First-principles data

With r²SCAN, we obtain for Si on Hf's site next to a vacancy of Hf in monoclinic HfO2 [P21/c] (in its lowest form at each charge) (remark: the supercell may bias an open shell's anisotropy; not checked against measurements) a lowest principal value of the elastic dipole (positive if it expands the crystal) (charge -3, Fermi level at the valence band top) of 2.2 eV, a middle principal value of the elastic dipole (positive if it expands the crystal) (charge -3, Fermi level at the valence band top) of 4.4 eV and a highest principal value of the elastic dipole (positive if it expands the crystal) (charge -3, Fermi level at the valence band top) of 16.8 eV.
Calculations on an Ag dopant on an Al site in C16 CuAl$_{2}$ with r²SCAN (remark: not checked against measurements) yield a lowest principal value of the elastic dipole (positive if it expands the crystal) of -1.3 eV, a middle principal value of the elastic dipole (positive if it expands the crystal) of 1.4 eV and a highest principal value of the elastic dipole (positive if it expands the crystal) of 3.6 eV.
Calculations on Co in an interstitial position in c-In$_{2}$O$_{3}$ (ground-state configuration along the migration path) with r²SCAN (remark: a rival form or path lies close; the supercell may bias an open shell's anisotropy; not checked against measurements) yield a lowest principal value of the elastic dipole (positive if it expands the crystal) (charge +2, Fermi level at the valence band top) of 7.1 eV, a middle principal value of the elastic dipole (positive if it expands the crystal) (charge +2, Fermi level at the valence band top) of 7.1 eV and a highest principal value of the elastic dipole (positive if it expands the crystal) (charge +2, Fermi level at the valence band top) of 10.7 eV.
With HSE06, we obtain for a Hf dopant on a Ga site in GaN (ground-state structure at each charge state q) (remark: not checked against measurements) a lowest principal value of the elastic dipole (positive if it expands the crystal) (charge +1, Fermi level at the valence band top) of 5.2 eV, a middle principal value of the elastic dipole (positive if it expands the crystal) (charge +1, Fermi level at the valence band top) of 11.1 eV and a highest principal value of the elastic dipole (positive if it expands the crystal) (charge +1, Fermi level at the valence band top) of 11.1 eV.